trigonal GST124 by r2SCAN+rVV10 -> C11 85.1 GPa, C12 18.1 GPa, C13 19.2 GPa, C33 38.3 GPa, C44 25.5 GPa, C14 12.2 GPa
monoclinic Ti4Co2Ga5 (space group P2/m, no. 10) by r²SCAN -> average atomic basin volume of titanium from Bader analysis 10.5 Å3, average atomic basin volume of cobalt from Bader analysis 15.0 Å3, average atomic basin volume of gallium from Bader analysis 18.3 Å3
tetragonal Sr2AgAu3Al4 (space group P-4m2, no. 115) by r²SCAN -> minimum Au–Al interatomic distance 2.59 Å, minimum Ag–Al interatomic distance 2.62 Å, minimum Sr–Au interatomic distance 3.42 Å
orthorhombic Sr2CuSn3 (space group Fmmm, no. 69) by r²SCAN -> CIE L* 76, CIELAB a* -2, b* 4, C* 4
cubic Fr2MnBr6 (space group Fm-3m, no. 225) by r2SCAN+U+rVV10 -> max. NQR freq. (Br) 159 MHz
orthorhombic CuPaSn2S5 (space group Cmc21, no. 36) by r2SCAN+rVV10 -> average atomic basin volume of copper from Bader analysis 13.5 Å3, average atomic basin volume of protactinium from Bader analysis 18.4 Å3, average atomic basin volume of tin from Bader analysis 23.9 Å3, average atomic basin volume of sulfur from Bader analysis 26.3 Å3
orthorhombic Sc6Rh5Ag (space group Immm, no. 71) by r²SCAN -> formation energy per atom -0.91 eV/atom
cubic Cs2LiY(BH4)6 (space group Fm-3, no. 202) by r2SCAN with spin–orbit coupling -> r²SCAN energy gap with spin-orbit interaction 5.42 eV
orthorhombic Ag2SnGeSe4 (space group Pmn21, no. 31) by r2SCAN+rVV10 -> electron effective mass along the a axis 0.13 m0, c-axis electron effective mass 1.7 m0, effective electron mass in the b direction 1.9 m0
orthorhombic NiPt2Zn (space group Cmmm, no. 65) by r2SCAN with spin–orbit coupling -> MAE/V 0.83 MJ/m³, MAE 0.28 meV per magnetic atom, μ₀H_a 8.2 T, magnetic hardness parameter κ 4.01, theoretical maximum energy product 13 kJ/m³, spin magnetization μ₀M 0.25 T
hexagonal UAu2 (space group P6/mmm, no. 191) by r²SCAN -> formation energy per atom -0.48 eV/atom
triclinic CuMgMn4O8 (space group P1, no. 1) by r2SCAN+U -> magnetization M 0.50 μ_B/atom